crystal & case & method & remark & shortest edge of the pseudocubic cell [Å] & middle edge of the pseudocubic cell [Å] & longest edge of the pseudocubic cell [Å] \\
\hline
tetragonal (P42/nmc) ZrO2 with Tm on 18.8% of the cation sites and compensating vacancies on 4.69% of the O sites & stress-free, one quasi-random Zr26Tm6O61 cell & LDA & not checked against measurements; the tetragonal cell is distorted, and is tetragonal only on average; nearer to cubic than to tetragonal & 5.072 & 5.074 & 5.076 \\
HfO$_{2}$ (Pca2₁) & +2% biaxial strain relative to the polar phase's (001) plane, lowest-energy orientation for this phase & r2SCAN+rVV10 & not checked against measurements & 4.958 & 5.119 & 5.336 \\
cerium-doped HfO$_{2}$, monoclinic P21/c polymorph, 3.12% cation-site doping & unstressed, disorder represented by a single Hf$_{31}$CeO$_{64}$ quasirandom cell & r2SCAN+rVV10 & - & 5.105 & 5.195 & 5.272 \\
non-polar orthorhombic (Pbcn) HfO2 with La on 6.25% of the cation sites, Sc on 6.25% of the cation sites and compensating vacancies on 3.12% of the O sites & stress-free, one quasi-random Hf28La2Sc2O62 cell & PBEsol & not checked against measurements & 4.951 & 5.214 & 5.662 \\
polar orthorhombic (Pca21) Hf$_{0.5}$Zr$_{0.5}$O$_{2}$ with Ga on 6.25% of the cation sites and compensating vacancies on 1.56% of the O sites & coherent with the (111) plane of the polar phase at -1% biaxial strain, in its own most stable orientation, one SQS supercell (Hf$_{15}$Zr$_{15}$Ga$_{2}$O$_{63}$) & PBEsol & not checked against measurements & 5.012 & 5.034 & 5.212 \\
magnesium-doped tetragonal HfO$_{2}$ (space group P42/nmc) with Mg on 3.12% of its cation sites and compensating vacancies on 1.56% of its O sites & coherent with the (001) plane of the polar phase at 0% biaxial strain, in its own most stable orientation, one SQS supercell (Hf$_{31}$MgO$_{63}$) & LDA & not checked against measurements; the tetragonal cell is distorted, and is tetragonal only on average & 4.975 & 5.035 & 5.174 \\
monoclinic (P21/c) ZrO2 with La on 6.25% of the cation sites and compensating vacancies on 1.56% of the O sites & clamped to the polar phase's (001) plane at -1% biaxial strain, in its own lowest orientation, one quasi-random Zr30La2O63 cell & LDA & not checked against measurements & 4.991 & 5.187 & 5.284 \\
m-ZrO$_{2}$ (P21/c) with 12.5 cat.% Si clustered on adjacent cation sites & relaxed lattice, Zr$_{28}$Si$_{4}$O$_{64}$ simulation cell & r2SCAN & not checked against measurements; the monoclinic phase is strongly distorted & 5.106 & 5.116 & 5.387 \\